Relaxed structures from a DFT study of Sn on Si's site at the Si core of the basal 90° Shockley partial in SiC (P63mc)

They can include metastable forms and reference structures, such as a clean host or a free molecule. Learned potentials proposed many of the starting structures, and made any amorphous part.

The defect in the dipole's cell (C448Si447Sn), relaxed in r2SCAN:
896
Lattice="19.5304 -20.1947 -1.4829 17.7455 20.1947 1.5496 0 0 12.3107" pbc="T T T"
C 7.012 -2.977 -0.085
Si 5.333 -2.251 -0.105
C 19.103 -17.966 -0.037
Si 20.901 -17.342 -0.037
C 15.691 -15.425 -0.016
C 20.984 -15.448 -0.012
Si 17.464 -14.8 -0.01
Si 22.776 -14.824 -0.005
C 17.502 -12.907 0.012
C 22.815 -12.919 0.022
Si 15.74 -12.276 0.013
Si 21.042 -12.285 0.02
Si 26.388 -12.313 0.045
C 10.434 -10.416 0.024
C 15.741 -10.397 0.033
C 21.053 -10.39 0.04
Si 13.97 -9.779 0.033
Si 19.274 -9.76 0.041
Si 24.618 -9.747 0.049
C 8.65 -7.951 0.005
Si 10.423 -7.356 0.038
C 31.81 -5.316 0.026
Si 6.935 -4.851 -0.033
Si 28.178 -4.575 0.036
C 33.734 -2.81 -0.009
C 28.169 -2.602 0.001
Si 31.966 -2.149 -0.024
C 26.397 -10.395 0.052
C 13.944 -7.901 0.052
C 19.251 -7.863 0.061
C 24.615 -7.83 0.065
C 29.969 -7.824 0.051
Si 15.698 -7.259 0.061
Si 21.023 -7.231 0.067
Si 26.398 -7.177 0.066
C 10.413 -5.507 0.062
C 15.646 -5.376 0.086
C 20.968 -5.34 0.089
C 26.383 -5.256 0.081
Si 12.14 -4.819 0.085
Si 17.393 -4.729 0.092
Si 22.737 -4.694 0.096
C 12.085 -2.934 0.133
C 17.278 -2.837 0.116
C 22.62 -2.801 0.126
Si 15.482 -2.221 0.126
Si 20.793 -2.189 0.12
Si 26.225 -2.077 0.133
C 20.576 -0.307 0.14
Si 18.769 0.319 0.131
Si 10.322 -2.407 0.157
C 15.254 -0.336 0.154
Si 13.427 0.277 0.199
Si 24.047 0.367 0.196
C 25.842 -0.222 0.302
C 9.898 -0.573 0.452
C 8.31 -0.557 1.099
C 29.622 -0.196 1.302
C 4.436 -2.871 1.446
Si 7.891 -2.39 1.441
Si 2.713 -2.206 1.447
C 2.932 -0.312 1.408
Si 4.76 0.297 1.363
Si 31.412 0.386 1.424
C 4.938 2.187 1.427
Si 6.777 2.77 1.437
Si 18.245 -17.331 1.504
C 23.657 -15.468 1.53
C 18.329 -15.439 1.525
Si 14.835 -14.777 1.526
Si 20.111 -14.81 1.53
C 14.861 -12.895 1.548
Si 13.096 -12.272 1.55
Si 7.769 -7.349 1.538
C 7.78 -5.493 1.521
C 30.998 -2.758 1.529
Si 34.668 -2.183 1.523
Si 29.208 -2.051 1.5
C 34.88 -0.289 1.486
Si 36.683 0.337 1.497
C 31.588 2.274 1.497
Si 33.361 2.882 1.51
Si 28.168 3.019 1.525
C 6.819 4.679 1.493
C 28.181 4.867 1.54
Si 29.951 5.45 1.538
Si 10.422 10.439 1.544
C 15.796 12.31 1.529
C 21.099 12.285 1.533
Si 17.58 12.933 1.526
Si 22.872 12.888 1.534
Si 12.238 12.976 1.528
C 17.642 14.827 1.504
C 22.908 14.766 1.51
Si 14.096 15.487 1.502
Si 19.434 15.456 1.499
C 19.554 17.354 1.467
Si 17.81 18 1.468
C 20.153 -12.911 1.554
C 25.487 -12.944 1.577
Si 18.385 -12.282 1.555
Si 23.712 -12.293 1.567
C 13.095 -10.406 1.566
C 18.391 -10.394 1.575
C 23.725 -10.388 1.584
Si 11.322 -9.807 1.563
Si 16.617 -9.765 1.576
Si 21.942 -9.754 1.583
Si 27.288 -9.746 1.595
C 11.306 -7.945 1.576
C 16.59 -7.875 1.597
C 21.928 -7.85 1.602
C 27.294 -7.818 1.602
Si 13.057 -7.298 1.592
Si 18.353 -7.243 1.603
Si 23.706 -7.21 1.607
Si 29.077 -7.17 1.59
C 13.021 -5.425 1.62
C 18.296 -5.356 1.626
C 23.665 -5.311 1.628
C 29.091 -5.235 1.577
Si 9.543 -4.916 1.602
Si 14.754 -4.753 1.63
Si 20.054 -4.715 1.632
Si 30.923 -4.659 1.563
Si 25.445 -4.646 1.631
C 10.508 2.085 1.649
C 21.251 2.222 1.647
C 26.432 2.388 1.638
Si 12.302 2.768 1.648
Si 17.7 2.832 1.641
Si 22.988 2.874 1.646
C 12.233 4.671 1.605
C 17.612 4.719 1.612
C 22.922 4.758 1.611
Si 8.625 5.288 1.561
Si 14.016 5.329 1.604
Si 19.377 5.356 1.608
Si 24.665 5.429 1.596
C 8.634 7.221 1.555
C 13.983 7.236 1.579
C 19.333 7.248 1.584
C 24.644 7.3 1.578
C 29.957 7.319 1.558
Si 12.198 7.864 1.57
Si 17.551 7.874 1.579
Si 22.868 7.893 1.58
Si 28.183 7.921 1.562
C 12.195 9.778 1.55
C 17.537 9.766 1.557
C 22.857 9.767 1.563
Si 15.765 10.406 1.551
Si 21.085 10.395 1.556
Si 26.401 10.38 1.566
C 9.558 -3.086 1.667
C 14.652 -2.861 1.663
C 19.934 -2.823 1.656
C 25.351 -2.747 1.669
Si 12.869 -2.261 1.682
Si 18.125 -2.204 1.657
Si 23.487 -2.159 1.669
C 17.919 -0.32 1.671
C 23.219 -0.282 1.721
Si 16.105 0.306 1.684
Si 21.419 0.333 1.683
C 15.936 2.198 1.651
C 12.577 -0.379 1.765
Si 10.705 0.186 1.892
Si 26.624 0.542 1.883
Si 7.493 0.21 2.746
Si 28.834 0.547 2.806
C 5.621 -0.355 2.873
C 19.103 -17.966 3.041
Si 20.901 -17.342 3.04
Si 6.936 -4.85 3.045
C 7.012 -2.976 2.993
Si 5.334 -2.247 2.971
C 32.238 -0.263 2.976
Si 2.072 0.326 2.956
Si 34.036 0.35 3.02
C 7.684 2.108 2.967
C 2.24 2.217 2.979
C 34.206 2.24 3.046
C 29.011 2.393 3.041
Si 4.055 2.83 2.975
Si 30.769 2.943 3.043
Si 5.929 5.335 3.034
C 14.973 14.843 3.043
C 20.287 14.813 3.042
Si 22.07 15.425 3.04
Si 16.775 15.468 3.038
C 16.894 17.367 3.012
C 15.691 -15.424 3.061
C 20.984 -15.448 3.065
Si 17.464 -14.8 3.067
Si 22.776 -14.825 3.073
C 17.502 -12.907 3.09
C 22.815 -12.919 3.099
Si 15.739 -12.276 3.091
Si 21.042 -12.285 3.098
Si 26.387 -12.313 3.123
C 10.444 -10.417 3.096
C 15.74 -10.397 3.11
C 21.053 -10.39 3.118
C 26.397 -10.395 3.13
Si 13.968 -9.779 3.11
Si 19.274 -9.76 3.118
Si 24.618 -9.747 3.127
C 8.652 -7.951 3.082
C 13.943 -7.901 3.129
C 19.251 -7.864 3.139
C 24.615 -7.83 3.143
C 29.97 -7.824 3.129
Si 10.424 -7.356 3.115
Si 15.698 -7.259 3.139
Si 21.022 -7.231 3.144
Si 26.398 -7.177 3.144
C 10.415 -5.507 3.139
C 31.811 -5.316 3.104
Si 28.178 -4.575 3.114
C 33.735 -2.81 3.068
C 28.168 -2.602 3.079
Si 31.967 -2.149 3.054
Si 9.543 2.693 3.139
C 9.526 4.627 3.119
C 14.931 4.706 3.149
C 20.277 4.726 3.148
C 25.547 4.83 3.136
C 30.815 4.815 3.071
Si 11.318 5.296 3.134
Si 16.704 5.347 3.144
Si 22.03 5.378 3.145
Si 27.303 5.465 3.09
C 11.306 7.22 3.111
C 16.66 7.245 3.117
C 21.994 7.265 3.122
C 27.298 7.326 3.099
Si 9.528 7.866 3.095
Si 14.876 7.87 3.113
Si 20.214 7.876 3.113
Si 25.522 7.912 3.113
C 9.532 9.79 3.084
C 14.865 9.771 3.088
C 20.199 9.762 3.073
C 25.516 9.773 3.105
Si 13.093 10.417 3.084
Si 18.428 10.401 3.085
Si 23.741 10.386 3.099
C 13.122 12.329 3.069
C 18.454 12.299 3.068
C 23.74 12.26 3.079
Si 14.915 12.946 3.064
Si 20.231 12.922 3.066
C 15.645 -5.376 3.164
C 20.968 -5.34 3.166
C 26.383 -5.256 3.159
Si 12.141 -4.819 3.163
Si 17.393 -4.729 3.169
Si 22.737 -4.694 3.173
C 12.085 -2.934 3.211
C 17.277 -2.837 3.194
C 22.62 -2.801 3.204
Si 10.323 -2.406 3.234
Si 15.482 -2.221 3.204
Si 20.793 -2.189 3.198
Si 26.225 -2.077 3.21
C 15.254 -0.336 3.231
C 20.576 -0.307 3.218
Si 18.769 0.319 3.208
C 13.243 2.169 3.2
C 18.604 2.21 3.184
C 23.868 2.258 3.191
Si 15.017 2.814 3.185
Si 20.358 2.843 3.179
Si 25.571 2.968 3.175
Si 13.427 0.277 3.277
Si 24.047 0.367 3.274
C 25.842 -0.222 3.378
C 9.899 -0.572 3.529
C 8.312 -0.554 4.177
C 29.622 -0.195 4.38
Si 4.76 0.298 4.44
C 4.438 -2.862 4.522
Si 7.893 -2.385 4.517
Si 2.712 -2.204 4.524
C 2.931 -0.31 4.487
Si 31.412 0.386 4.501
C 4.938 2.188 4.505
Si 6.777 2.77 4.515
C 19.552 17.365 4.54
Si 17.808 18.003 4.544
C 18.005 19.898 4.519
Si 18.245 -17.33 4.582
C 23.657 -15.468 4.608
C 18.329 -15.439 4.603
Si 14.835 -14.777 4.604
Si 20.111 -14.81 4.608
C 14.861 -12.895 4.626
C 20.152 -12.911 4.632
Si 13.096 -12.273 4.628
Si 18.385 -12.282 4.633
Si 23.712 -12.294 4.644
C 13.095 -10.407 4.645
Si 11.321 -9.807 4.642
Si 7.772 -7.348 4.615
C 7.783 -5.491 4.598
Si 30.923 -4.659 4.64
C 30.998 -2.758 4.606
Si 34.669 -2.183 4.601
Si 29.208 -2.051 4.577
C 34.88 -0.29 4.564
Si 36.682 0.338 4.576
C 31.588 2.274 4.574
Si 33.361 2.882 4.587
Si 28.168 3.018 4.601
C 6.819 4.679 4.571
C 28.182 4.866 4.616
Si 8.625 5.288 4.639
Si 29.952 5.449 4.615
C 8.634 7.221 4.633
C 19.323 7.227 4.64
C 29.96 7.318 4.635
Si 12.2 7.864 4.648
Si 17.548 7.872 4.649
Si 28.187 7.92 4.638
C 12.201 9.778 4.628
C 17.515 9.766 4.613
C 22.856 9.769 4.643
Si 10.425 10.439 4.622
Si 15.756 10.406 4.619
Si 21.076 10.391 4.592
Si 26.418 10.38 4.635
C 15.794 12.31 4.605
C 21.096 12.285 4.612
Si 17.58 12.934 4.601
Si 22.871 12.887 4.613
Si 12.239 12.975 4.606
C 17.642 14.829 4.58
C 22.908 14.766 4.589
Si 14.098 15.486 4.58
Si 19.429 15.473 4.568
C 25.487 -12.944 4.654
C 18.39 -10.394 4.653
C 23.725 -10.388 4.661
Si 16.616 -9.765 4.654
Si 21.942 -9.754 4.661
Si 27.289 -9.746 4.672
C 11.305 -7.945 4.654
C 16.589 -7.876 4.674
C 21.928 -7.85 4.68
C 27.294 -7.818 4.679
Si 13.056 -7.298 4.67
Si 18.353 -7.243 4.681
Si 23.706 -7.21 4.685
Si 29.077 -7.17 4.667
C 13.021 -5.425 4.698
C 18.295 -5.356 4.704
C 23.665 -5.311 4.706
C 29.091 -5.235 4.654
Si 9.546 -4.916 4.679
Si 14.754 -4.753 4.708
Si 20.054 -4.715 4.71
Si 25.445 -4.646 4.709
C 9.559 -3.085 4.744
C 14.652 -2.861 4.74
C 19.934 -2.823 4.734
C 25.351 -2.747 4.746
Si 18.125 -2.204 4.735
Si 23.486 -2.158 4.747
C 17.919 -0.319 4.749
C 10.509 2.086 4.726
C 15.935 2.197 4.729
C 21.25 2.225 4.725
C 26.433 2.385 4.714
Si 12.302 2.768 4.726
Si 17.697 2.83 4.718
Si 22.988 2.874 4.723
C 12.235 4.672 4.682
C 17.608 4.715 4.688
C 22.922 4.758 4.688
Si 14.018 5.33 4.682
Si 19.372 5.347 4.676
Si 24.665 5.428 4.674
C 13.987 7.238 4.657
C 24.645 7.299 4.656
Si 22.869 7.894 4.658
Si 12.869 -2.261 4.76
C 12.577 -0.378 4.843
C 23.219 -0.281 4.799
Si 16.105 0.305 4.761
Si 21.419 0.335 4.761
Si 10.706 0.187 4.97
Si 26.625 0.54 4.96
Si 7.493 0.211 5.825
Si 28.833 0.547 5.884
C 5.621 -0.353 5.951
Si 2.072 0.327 6.034
C 7.685 2.108 6.045
C 20.11 9.698 6.014
C 19.103 -17.966 6.118
Si 20.901 -17.342 6.118
C 15.691 -15.424 6.139
C 20.984 -15.448 6.143
Si 17.464 -14.8 6.145
Si 6.947 -4.833 6.122
C 7.018 -2.964 6.07
C 33.735 -2.81 6.146
Si 5.336 -2.245 6.05
Si 31.967 -2.149 6.131
C 32.237 -0.263 6.054
Si 34.036 0.35 6.098
C 2.24 2.218 6.057
C 34.206 2.24 6.124
C 29.01 2.393 6.119
Si 4.055 2.83 6.053
Si 30.769 2.942 6.121
C 30.815 4.815 6.148
Si 5.929 5.335 6.111
Si 18.4 10.397 6.136
C 13.123 12.329 6.147
C 18.457 12.3 6.144
Si 14.917 12.945 6.142
Si 20.223 12.97 6.127
C 14.975 14.842 6.122
C 20.281 14.846 6.107
Si 22.071 15.439 6.115
Si 16.778 15.468 6.116
C 16.895 17.367 6.09
Si 22.776 -14.825 6.15
C 17.501 -12.907 6.168
C 22.815 -12.92 6.177
Si 15.739 -12.276 6.169
Si 21.042 -12.285 6.175
Si 26.388 -12.313 6.201
C 10.442 -10.418 6.179
C 15.74 -10.397 6.188
C 21.053 -10.39 6.195
C 26.397 -10.395 6.207
Si 13.967 -9.78 6.188
Si 19.273 -9.76 6.196
Si 24.618 -9.747 6.205
C 8.652 -7.952 6.161
C 13.943 -7.901 6.207
C 19.251 -7.864 6.216
C 24.615 -7.83 6.22
C 29.97 -7.824 6.207
Si 10.424 -7.356 6.193
Si 15.698 -7.259 6.216
Si 21.022 -7.231 6.222
Si 26.398 -7.177 6.222
C 10.414 -5.507 6.217
C 15.645 -5.376 6.242
C 20.968 -5.34 6.244
C 26.383 -5.256 6.236
C 31.811 -5.316 6.182
Si 12.141 -4.819 6.241
Si 17.393 -4.729 6.247
Si 28.178 -4.575 6.191
C 28.169 -2.602 6.156
Si 9.544 2.694 6.217
C 9.526 4.627 6.196
C 14.933 4.708 6.227
C 20.274 4.733 6.227
C 25.551 4.823 6.209
Si 11.319 5.297 6.211
Si 16.707 5.35 6.223
Si 22.031 5.377 6.222
Si 27.306 5.462 6.167
C 11.308 7.22 6.189
C 16.668 7.249 6.198
C 21.995 7.266 6.2
C 27.306 7.322 6.175
Si 20.2 7.848 6.166
Si 9.528 7.866 6.173
Si 14.881 7.872 6.192
Si 25.533 7.906 6.188
C 9.533 9.789 6.161
C 14.875 9.772 6.17
C 25.549 9.769 6.169
Si 13.099 10.417 6.165
Si 23.787 10.381 6.164
C 23.742 12.26 6.16
Si 22.737 -4.694 6.251
C 12.085 -2.934 6.289
C 17.277 -2.837 6.272
C 22.62 -2.8 6.281
Si 10.322 -2.406 6.312
Si 15.482 -2.221 6.282
Si 20.793 -2.189 6.276
Si 26.225 -2.077 6.288
C 15.254 -0.336 6.309
C 20.576 -0.306 6.295
Si 18.769 0.32 6.286
C 13.244 2.169 6.278
C 18.604 2.211 6.262
C 23.868 2.257 6.268
Si 15.018 2.816 6.262
Si 20.357 2.847 6.258
Si 25.573 2.963 6.251
Si 13.427 0.277 6.355
Si 24.047 0.367 6.351
C 25.842 -0.222 6.456
C 9.898 -0.572 6.607
C 8.311 -0.552 7.257
C 29.622 -0.195 7.458
Si 4.76 0.298 7.519
C 4.438 -2.862 7.603
Si 7.893 -2.384 7.598
Si 2.712 -2.204 7.606
C 2.931 -0.31 7.565
C 34.88 -0.289 7.642
Si 31.412 0.386 7.579
C 4.938 2.188 7.583
Si 6.778 2.771 7.593
C 6.819 4.679 7.649
C 19.554 17.363 7.623
Si 17.809 18.003 7.623
C 18.005 19.898 7.596
Si 18.245 -17.33 7.66
C 23.657 -15.468 7.685
C 18.329 -15.439 7.681
Si 14.835 -14.777 7.682
Si 20.111 -14.81 7.686
C 14.861 -12.895 7.704
C 20.152 -12.911 7.71
C 25.487 -12.944 7.732
Si 13.096 -12.273 7.706
Si 18.384 -12.282 7.71
Si 23.712 -12.293 7.722
C 13.094 -10.407 7.724
C 18.39 -10.394 7.73
C 23.725 -10.388 7.739
Si 11.321 -9.807 7.723
Si 16.616 -9.765 7.732
Si 21.942 -9.754 7.738
Si 27.289 -9.746 7.749
C 11.305 -7.945 7.733
Si 7.772 -7.348 7.693
Si 13.056 -7.298 7.748
Si 29.077 -7.17 7.745
C 7.783 -5.491 7.676
C 29.091 -5.235 7.732
Si 30.923 -4.659 7.718
C 30.998 -2.758 7.684
Si 34.669 -2.183 7.678
Si 29.208 -2.051 7.655
Si 36.682 0.338 7.653
C 31.588 2.274 7.652
Si 33.361 2.882 7.665
Si 28.168 3.018 7.68
C 28.182 4.865 7.696
Si 8.626 5.289 7.716
Si 29.952 5.449 7.693
C 8.634 7.221 7.71
C 13.989 7.239 7.734
C 19.337 7.255 7.739
C 24.672 7.273 7.733
C 29.96 7.318 7.714
Si 12.201 7.864 7.725
Si 17.556 7.878 7.734
Si 22.905 7.859 7.735
Si 28.187 7.918 7.718
C 23.046 9.7 7.718
C 12.201 9.778 7.706
C 17.548 9.772 7.713
Si 10.426 10.439 7.699
Si 15.771 10.407 7.706
Sn 21.084 10.401 7.715
Si 26.414 10.378 7.721
C 15.797 12.31 7.685
C 21.1 12.487 7.686
Si 17.584 12.931 7.682
Si 22.892 12.937 7.689
Si 12.239 12.975 7.683
C 17.645 14.827 7.66
C 22.925 14.802 7.665
Si 14.098 15.486 7.657
Si 19.432 15.47 7.654
C 16.589 -7.876 7.752
C 21.928 -7.85 7.757
C 27.294 -7.818 7.757
Si 18.353 -7.243 7.758
Si 23.706 -7.209 7.763
C 13.021 -5.425 7.776
C 18.295 -5.356 7.781
C 23.665 -5.311 7.783
Si 9.545 -4.915 7.758
Si 14.753 -4.753 7.785
Si 20.054 -4.715 7.787
Si 25.445 -4.646 7.786
C 9.559 -3.085 7.822
C 14.652 -2.861 7.818
C 19.934 -2.823 7.812
C 25.351 -2.747 7.824
Si 12.869 -2.261 7.838
Si 18.125 -2.204 7.812
Si 23.486 -2.158 7.825
C 17.919 -0.319 7.826
Si 16.106 0.307 7.839
Si 21.418 0.336 7.838
C 10.509 2.086 7.804
C 15.937 2.199 7.806
C 21.249 2.226 7.802
C 26.433 2.386 7.793
Si 12.303 2.769 7.803
Si 17.7 2.834 7.796
Si 22.988 2.873 7.801
C 12.235 4.672 7.76
C 17.613 4.723 7.767
C 22.925 4.758 7.766
Si 14.019 5.33 7.759
Si 19.377 5.36 7.763
Si 24.677 5.414 7.751
C 12.577 -0.378 7.92
C 23.219 -0.281 7.877
Si 10.705 0.186 8.048
Si 26.625 0.541 8.038
Si 7.493 0.212 8.903
C 5.621 -0.354 9.03
Si 28.833 0.546 8.962
C 7.012 -2.976 9.148
Si 5.334 -2.247 9.13
C 32.237 -0.262 9.131
Si 2.072 0.327 9.113
C 7.685 2.109 9.123
C 2.24 2.217 9.136
Si 4.055 2.83 9.13
C 19.103 -17.966 9.196
Si 20.901 -17.342 9.196
C 15.691 -15.424 9.217
C 20.984 -15.448 9.221
Si 17.464 -14.8 9.223
Si 22.776 -14.824 9.228
C 17.502 -12.907 9.245
Si 15.739 -12.276 9.247
C 8.652 -7.951 9.239
Si 6.936 -4.85 9.199
C 33.735 -2.81 9.224
C 28.169 -2.602 9.234
Si 31.967 -2.149 9.209
Si 34.036 0.35 9.176
C 34.206 2.24 9.202
C 29.01 2.393 9.197
Si 30.769 2.942 9.199
C 30.815 4.815 9.227
Si 5.929 5.335 9.189
Si 27.306 5.462 9.247
Si 9.528 7.866 9.25
C 9.533 9.789 9.238
C 14.875 9.772 9.249
Si 13.099 10.417 9.242
C 13.123 12.329 9.225
C 18.458 12.3 9.227
C 23.741 12.26 9.23
Si 14.917 12.945 9.221
Si 20.223 12.971 9.239
C 14.975 14.842 9.199
C 20.281 14.847 9.213
Si 22.072 15.44 9.198
Si 16.778 15.468 9.195
C 16.895 17.367 9.168
C 22.815 -12.919 9.255
Si 21.042 -12.285 9.253
Si 26.387 -12.313 9.278
C 10.444 -10.417 9.262
C 15.74 -10.397 9.266
C 21.053 -10.39 9.273
C 26.397 -10.395 9.284
Si 13.968 -9.779 9.267
Si 19.274 -9.76 9.274
Si 24.618 -9.747 9.282
C 13.943 -7.901 9.285
C 19.251 -7.864 9.294
C 24.615 -7.83 9.298
C 29.97 -7.824 9.284
Si 10.424 -7.356 9.271
Si 15.698 -7.259 9.294
Si 21.023 -7.231 9.3
Si 26.398 -7.177 9.299
C 10.415 -5.507 9.296
C 15.645 -5.376 9.319
C 20.968 -5.34 9.322
C 26.383 -5.256 9.314
C 31.811 -5.316 9.259
Si 12.141 -4.819 9.319
Si 17.393 -4.729 9.325
Si 22.737 -4.694 9.329
Si 28.178 -4.575 9.269
C 17.277 -2.837 9.349
C 18.604 2.211 9.34
C 23.868 2.257 9.347
Si 9.544 2.694 9.295
Si 15.018 2.816 9.34
Si 20.357 2.847 9.336
Si 25.573 2.964 9.332
C 9.526 4.628 9.274
C 14.933 4.708 9.305
C 20.274 4.733 9.309
C 25.552 4.823 9.295
Si 11.319 5.297 9.289
Si 16.707 5.35 9.301
Si 22.031 5.377 9.302
C 11.308 7.22 9.266
C 16.668 7.249 9.277
C 21.995 7.266 9.277
C 27.306 7.322 9.257
Si 20.2 7.847 9.305
Si 14.881 7.872 9.27
Si 25.533 7.906 9.27
C 25.549 9.769 9.276
Si 18.399 10.397 9.282
Si 23.787 10.381 9.267
C 12.085 -2.934 9.367
C 22.62 -2.8 9.359
Si 10.322 -2.406 9.39
Si 15.482 -2.221 9.359
Si 20.793 -2.189 9.353
Si 26.225 -2.076 9.366
C 15.255 -0.336 9.386
C 20.576 -0.306 9.373
Si 13.427 0.277 9.432
Si 18.769 0.32 9.363
Si 24.047 0.367 9.429
C 13.244 2.169 9.355
C 20.108 9.697 9.418
C 25.842 -0.222 9.535
C 9.898 -0.573 9.686
C 8.31 -0.556 10.333
C 29.622 -0.196 10.535
C 2.932 -0.311 10.643
Si 4.76 0.298 10.597
Si 18.245 -17.33 10.737
C 4.436 -2.871 10.679
Si 7.891 -2.389 10.674
Si 2.713 -2.205 10.684
Si 29.208 -2.051 10.733
C 34.879 -0.289 10.72
Si 36.683 0.337 10.731
Si 31.412 0.386 10.657
C 4.938 2.188 10.661
C 31.588 2.274 10.73
Si 6.777 2.771 10.671
Si 33.361 2.882 10.743
C 6.819 4.679 10.726
C 17.642 14.829 10.739
C 22.908 14.766 10.742
Si 14.098 15.486 10.735
Si 19.429 15.474 10.742
C 19.552 17.366 10.706
Si 17.808 18.004 10.702
C 18.005 19.898 10.674
C 23.657 -15.468 10.763
C 18.329 -15.439 10.758
Si 14.835 -14.777 10.76
Si 20.111 -14.81 10.763
C 14.861 -12.895 10.782
C 20.152 -12.911 10.787
C 25.487 -12.943 10.81
Si 13.096 -12.272 10.784
Si 18.385 -12.282 10.788
Si 23.712 -12.293 10.8
C 13.095 -10.406 10.803
C 18.391 -10.394 10.808
C 23.725 -10.388 10.816
Si 11.322 -9.807 10.802
Si 16.617 -9.765 10.809
Si 21.942 -9.754 10.816
Si 27.288 -9.746 10.827
C 11.305 -7.945 10.811
C 16.59 -7.875 10.83
C 21.928 -7.85 10.835
C 27.294 -7.818 10.834
Si 7.769 -7.349 10.771
Si 13.057 -7.298 10.826
Si 18.353 -7.243 10.836
Si 23.706 -7.209 10.84
Si 29.077 -7.17 10.822
C 7.78 -5.493 10.753
C 29.091 -5.235 10.809
Si 9.543 -4.916 10.835
Si 30.923 -4.659 10.795
C 30.998 -2.758 10.761
Si 34.668 -2.183 10.757
Si 28.168 3.018 10.758
C 12.235 4.671 10.838
C 17.608 4.715 10.846
C 22.922 4.758 10.844
C 28.183 4.866 10.775
Si 8.625 5.289 10.794
Si 14.018 5.33 10.837
Si 24.666 5.428 10.829
Si 29.952 5.449 10.772
C 8.634 7.221 10.788
C 13.987 7.238 10.812
C 19.324 7.227 10.837
C 24.645 7.299 10.81
C 29.96 7.318 10.793
Si 12.2 7.864 10.803
Si 17.548 7.872 10.82
Si 22.869 7.893 10.812
Si 28.187 7.92 10.797
C 12.201 9.778 10.783
C 17.515 9.766 10.812
C 22.856 9.768 10.793
Si 10.425 10.439 10.776
Si 15.755 10.406 10.794
Si 21.076 10.391 10.832
Si 26.418 10.379 10.807
C 15.795 12.31 10.764
C 21.096 12.284 10.764
Si 17.58 12.934 10.762
Si 22.871 12.887 10.766
Si 12.239 12.975 10.761
C 13.021 -5.425 10.853
C 18.296 -5.356 10.859
C 23.665 -5.311 10.861
Si 14.754 -4.753 10.863
Si 20.054 -4.715 10.865
Si 25.445 -4.646 10.864
C 9.558 -3.086 10.9
C 14.652 -2.861 10.896
C 19.934 -2.823 10.889
C 25.351 -2.747 10.902
Si 12.869 -2.261 10.915
Si 18.126 -2.204 10.89
Si 23.486 -2.158 10.903
C 17.919 -0.319 10.904
Si 16.105 0.305 10.917
Si 21.418 0.335 10.916
C 10.509 2.085 10.882
C 15.935 2.197 10.884
C 21.25 2.225 10.88
C 26.433 2.385 10.873
Si 12.302 2.768 10.881
Si 17.698 2.83 10.874
Si 22.988 2.874 10.879
Si 19.372 5.347 10.85
C 12.577 -0.378 10.998
C 23.219 -0.281 10.955
Si 10.705 0.186 11.126
Si 26.625 0.541 11.117
Si 7.493 0.209 11.98
Si 28.834 0.546 12.039
C 5.62 -0.357 12.107
C 32.237 -0.262 12.209
Si 2.073 0.327 12.19
C 7.684 2.107 12.2
C 2.24 2.218 12.213
Si 4.055 2.83 12.208
C 16.894 17.367 12.246
Si 34.035 0.351 12.253
C 34.206 2.24 12.279
C 29.01 2.393 12.275
Si 30.769 2.942 12.277
C 30.815 4.815 12.305
Si 5.929 5.335 12.266
Si 27.303 5.465 12.324
C 11.306 7.22 12.343
C 27.298 7.325 12.333
Si 9.528 7.866 12.327
Si 14.876 7.87 12.35
Si 25.522 7.912 12.346
C 9.532 9.79 12.315
C 14.864 9.771 12.331
C 25.516 9.773 12.339
Si 13.093 10.417 12.322
Si 18.428 10.401 12.332
Si 23.741 10.386 12.332
C 13.122 12.329 12.303
C 18.454 12.299 12.303
C 23.74 12.26 12.311
Si 14.915 12.946 12.299
Si 20.231 12.922 12.301
C 14.973 14.843 12.278
C 20.287 14.813 12.277
Si 22.07 15.425 12.273
Si 16.775 15.468 12.273
C 13.243 2.169 12.433
C 18.604 2.21 12.417
C 23.868 2.258 12.424
Si 9.543 2.693 12.372
Si 15.017 2.815 12.418
Si 20.358 2.843 12.415
Si 25.571 2.968 12.408
C 9.526 4.627 12.351
C 14.931 4.706 12.383
C 20.277 4.726 12.388
C 25.547 4.83 12.369
Si 11.318 5.296 12.366
Si 16.705 5.347 12.38
Si 22.03 5.378 12.379
C 16.66 7.245 12.358
C 21.994 7.265 12.355
Si 20.214 7.875 12.358
C 20.199 9.762 12.357
C 18.007 19.896 13.752
